First-principles data

r2SCAN+rVV10 gives LuSc2Tc (space group Fm-3m) a ΔH_f of 0.06 eV/atom.
PBE with spin-orbit coupling predicts that K2O3PbSn (space group R3m, #160) has a valley splitting at the valence band maximum calculated with PBE of 0.000 meV.
HSE06 gives Li2MgH4 (space group Fd-3m) a theoretical minimum direct band gap of 5.01 eV and a theoretical density of 1.06 g/cc.
r2SCAN+rVV10 gives IIn2LiTe3 (space group Cm, #8) a volume of 35.6 Å^3/atom.
DD-r2SCANH with spin-orbit coupling gives AgAuF4 (space group C2/m, #12) an E_g^dir − E_g (DD-r2SCANH) of 0.12 eV.
r2SCAN+U gives spinel Co2MgO4 a volume of 9.4 Å^3/atom.
r²SCAN predicts that PdSbTi4 (space group I422, #97) has a volume of 18.1 Å^3/atom.
In experiments on InBr3 (C2/m), the cohesive energy is 2.59 eV per atom (heats of formation). In experiments on InBr3 (monoclinic, C2/m), the density is 4.74 g/cm³. r2SCAN+rVV10 gives InBr3 (space group R-3c) a theoretical density of 5.10 g/cc, an energy relative to competing phases of 80 meV per atom and a cohesive energy (E_coh) of 2.70 eV/atom.